| Crystal | Symmetry | System | Functional | Remark | Substitutional energy [eV] |
|---|---|---|---|---|---|
| ZrRh2Cu | P4/mmm | Zn substituting for Cu, 1 in 8 | HSE06 | - | -1.06 |
| Sc2S3 | Fddd | Pt substituting for Sc (site 1 of 2), 1 in 16 | LDA | doubtful: it includes the strain energy of another functional's geometry | 5.31 |
| monoclinic HfZrS₂Se₂ | P2/m, #10 | P_Se defect (next to 3 Zr), site fraction 1/8 | r2SCAN+D3(BJ) | doubtful | 2.31 |
| Pb2SeTe | P2/m | S substituting for Se (site 2 of 2), 1 in 6 | PBEsol | - | 0.08 |
| fluorite-type PtSn₂ | - | Sc_Sn defect, site fraction 1/16 | HSE06 | doubtful | -2.08 |
| HgZn2O3 | Fdd2 | In substituting for Zn (site 1 of 3), 1 in 8 | r2SCAN | - | -0.30 |
| orthorhombic Ba₂MgAl₃Ge₄ | C222, #21 | Pb_Al defect (5-fold site), site fraction 1/9 | r2SCAN+rVV10+SOC | doubtful: it includes the strain energy of another functional's geometry | 0.83 |
| tetragonal Y₅SnS₄ | I4/m, #87 | Br_S defect, site fraction 1/12 | PET-OMat-S (machine-learned potential) | - | 1.65 |
| orthorhombic In₃Ga₂AlAs₆ | Pmm2, #25 | Si_Ga defect, site fraction 1/4 | PBEsol | doubtful | 1.07 |
| triclinic Hg₅Zn₂Se₇ | P1, #1 | Sb_Se defect (site 2 of 4), site fraction 1/14 | r2SCAN | - | 1.59 |
| monoclinic In₃NP₂ | Cm, #8 | C_N defect (site 2 of 2), site fraction 1/6 | PBEsol | doubtful: it includes the strain energy of another functional's geometry | 2.62 |
| zinc orthosilicate-V | - | As_O defect (site 1 of 4), site fraction 1/16 | r2SCAN+rVV10 | doubtful: it includes the strain energy of another functional's geometry | 7.87 |